crystal & symmetry & theory & remark & SnSiO4–SnGeO4 mixing energy (P2 endmembers as reference) [meV per atom] \\
\hline
Sn3SiGe2O12 & P2 & r²SCAN+D3(BJ) & doubtful: it includes the strain energy of another functional's geometry & 4.439 \\